monoclinic (P21/c) Hf0.5Zr0.5O2 with Lu on 3.12% of the cation sites and Ta on 3.12% of the cation sites, stress-free, one quasi-random Hf15Zr15LuTaO64 cell | DFT-r2SCAN (remark: not checked against measurements) | energy relative to the polar o-phase (Pca2_1): -53.7 meV per formula unit
Mo (space group Im-3m), free-standing 4.01 nm thick (110) film, 18 atomic layers, 300 K, current along [1-1-1] | PBEsol + non-self-consistent spin-orbit coupling on rescaled r²SCAN geometries (remark: not checked against measurements) | width-normalised Sharvin conductance G$_{Sh}$/W: 66.0 G₀/nm | ballistic Landauer conductance per cross-sectional area G/A: 1.28 ×10¹⁵ S/m² | Sharvin conductance per unit area relative to the bulk value: 1.00 | electrical conductivity normalized to the bulk value for the same constant relaxation time: 0.893
gaseous AlH2(SMe), name: dihydrido(methanethiolato)aluminium | ωB97X-D3(BJ) | centre-to-ligand Al–H distance: 1.577 Å | Al-S internuclear distance: 2.161 Å | angle subtended at Al by two H atoms: 125 deg | H–Al–S angle: 118 deg
amorphous 1:2:1 indium-gallium-zinc oxide, O atom (neighbours Ga at 1.79 Å (which has 4 O), Zn at 1.92 Å (4 O), In at 2.13 Å (5 O); 2.84 Å from the defect) at an O vacancy holding one H (charge +1; as H on metal; the missing O was bonded to 2 In and 1 Ga; nearest metals In at 2.0 Å, In at 2.1 Å, Ga at 3.0 Å, In at 3.3 Å and Zn at 3.3 Å) | LAK on r²SCAN geometries (remark: such values missed their lab check; a learned potential made the glass) | ¹⁷O quadrupole coupling C_Q (eQV_zz/h): 5.30 MHz | EFG asymmetry parameter η: 0.25
amorphous InGaZnO$_{4}$, O atom (bonded to 1 In and 2 Ga; to 1 In, 2 Ga and 1 Zn without the defect; 3.87 Å from the defect) at interstitial H (charge -1; as a hydroxyl; nearest metals Zn at 2.4 Å, Ga at 2.5 Å, Ga at 2.5 Å, In at 2.7 Å and Zn at 3.2 Å) | HSE06 on r²SCAN geometries (remark: such values missed their lab check; a learned potential made the glass; metals trap two of the electrons, and in HSE06 such forms are almost never as stable as charge +1; includes a lasting rearrangement of the glass) | ¹⁷O quadrupole coupling C_Q (eQV_zz/h): 4.31 MHz
clean Co(0001), reaction Ru(EtCp)2 → C14H17Ru* + H* (by C-H scission; Ru(EtCp)2 = bis(ethylcyclopentadienyl)ruthenium) at a full inhibitor layer of ethanol (bound by EtOH → C2H5O* + ½ H2; 5.4 per nm²), less one molecule per cell,, 1.47 nm² cell | r²SCAN+rVV10 (remark: not checked against measurements; the reference layer relaxed to a lower form) | ΔE$_{r}$ for forming the adsorbed products from the non-interacting reactants: -0.07 eV
the aqueous cleavage of the Si-N bond of Si(NH2)3-NH2 (a cluster model of silicon nitride) by water (helped by H2SO4), 3 further explicit waters, etchant at 1 mol/L, its parts already together, associative path | LC-ωPBE-D3(BJ)/SMD//B3LYP-D4 (remark: this method missed its lab check; the change with temperature is unreliable; ωB97M-V's Si-N barriers are far below those from measured etch rates) | common logarithm of the transition-state theory (TST) rate per bond per second with 1 molar pre-associated etchant at 80 °C: 5.4 | common logarithm of the transition-state theory (TST) rate per bond per second with 1 molar pre-associated etchant at 160 °C: 7.0
amorphous 1:1:2 indium-gallium-zinc oxide, O atom (neighbours Zn at 1.97 Å (which has 4 O), Zn at 2.01 Å (3 O), Zn at 2.03 Å (4 O), In at 2.17 Å (6 O); 3.1 Å from the defect) at an O vacancy (charge 0; the missing O was bonded to 1 Ga and 2 Zn; nearest metals Ga at 1.5 Å, Zn at 1.6 Å, Zn at 2.0 Å, Zn at 3.5 Å and Zn at 3.6 Å), 1 eV broadening, energy scale calibrated to ZnO's measured peak | r²SCAN with a full core hole (remark: not checked against measurements; a learned potential made the glass) | O K-edge absorption cross section at the 1st of 4 peaks: 1.06 Mb | O K-edge XANES peak height (absolute cross section, 2nd of 4 peaks): 0.73 Mb | photoabsorption cross-section σ at the 3rd of 4 O K-edge peaks: 0.56 Mb | O K-edge XAS intensity at the top of peak 4 of 4 (as a cross section): 0.36 Mb